Computed values

With r2SCANh, we obtain for CsInSiO4 [R-3] a net magnetization of 0.00 Bohr magnetons per atom.